We ran r2SCAN on KAg<sub>2</sub>(SeO<sub>3</sub>)<sub>2</sub> (P-1) and found that its V<sub>zz</sub>(Se) is -34.7 ×10²¹ V/m² and its electric field gradient asymmetry η at the selenium nucleus is 0.13.
When Gd2CI (P63/mmc) is calculated with r2SCAN, the V<sub>zz</sub>(Gd) is 11.2 ×10²¹ V/m², the electric field gradient asymmetry η at the gadolinium nucleus is 0.00, the Gd NQCC (absolute value) is 343 MHz, the frequency of the uppermost Gd NQR line is 171 MHz, the V<sub>zz</sub>(C) is 0.49 ×10²¹ V/m² and the electric field gradient asymmetry η at the carbon nucleus is 0.00.
We ran r2SCAN on Sc<sub>3</sub>FeIn<sub>3</sub>Ge<sub>2</sub> (P-62m) and found that its V<sub>zz</sub>(In) is -12.0 ×10²¹ V/m², its electric field gradient asymmetry η at the indium nucleus is 0.30, its In NQCC (absolute value) is 224 MHz, its frequency of the uppermost In NQR line is 37.1 MHz, its V<sub>zz</sub>(Ge) is -6.61 ×10²¹ V/m² and its electric field gradient asymmetry η at the germanium nucleus is 0.01.
When RbCdScCl<sub>6</sub> (P-31c) is calculated with r²SCAN+rVV10, the V<sub>zz</sub>(Rb) is -2.00 ×10²¹ V/m², the electric field gradient asymmetry η at the rubidium nucleus is 0.00, the Rb NQCC (absolute value) is 6.45 MHz, the frequency of the uppermost Rb NQR line is 3.22 MHz, the V<sub>zz</sub>(Cd) is 0.70 ×10²¹ V/m² and the electric field gradient asymmetry η at the cadmium nucleus is 0.00.
We ran r²SCAN+rVV10 on La<sub>3</sub>SnN (P6<sub>3</sub>/mmc) and found that its V<sub>zz</sub>(La) is 9.85 ×10²¹ V/m², its electric field gradient asymmetry η at the lanthanum nucleus is 0.25, its La NQCC (absolute value) is 49.1 MHz, its frequency of the uppermost La NQR line is 10.4 MHz, its V<sub>zz</sub>(Sn) is 0.22 ×10²¹ V/m² and its electric field gradient asymmetry η at the tin nucleus is 0.00.
We ran r²SCAN+rVV10 on LaGa<sub>2</sub>Br<sub>5</sub> (C2/c) and found that its V<sub>zz</sub>(La) is 7.01 ×10²¹ V/m², its electric field gradient asymmetry η at the lanthanum nucleus is 0.57, its La NQCC (absolute value) is 34.9 MHz, its frequency of the uppermost La NQR line is 7.22 MHz, its V<sub>zz</sub>(Ga) is -1.99 ×10²¹ V/m² and its electric field gradient asymmetry η at the gallium nucleus is 0.48.
We ran r2SCAN on YAlSn (Cmcm) and found that its V<sub>zz</sub>(Y) is 1.70 ×10²¹ V/m², its electric field gradient asymmetry η at the yttrium nucleus is 0.51, its V<sub>zz</sub>(Al) is -1.77 ×10²¹ V/m², its electric field gradient asymmetry η at the aluminum nucleus is 0.85, its Al NQCC (absolute value) is 6.26 MHz and its frequency of the uppermost Al NQR line is 1.70 MHz.
We ran r²SCAN+rVV10 on Rb<sub>4</sub>FeSe<sub>4</sub> (P4<sub>2</sub>/nmc) and found that its V<sub>zz</sub>(Rb) is 2.99 ×10²¹ V/m², its electric field gradient asymmetry η at the rubidium nucleus is 0.25, its Rb NQCC (absolute value) is 9.64 MHz, its frequency of the uppermost Rb NQR line is 4.87 MHz, its V<sub>zz</sub>(Fe) is 1.38 ×10²¹ V/m² and its electric field gradient asymmetry η at the iron nucleus is 0.00.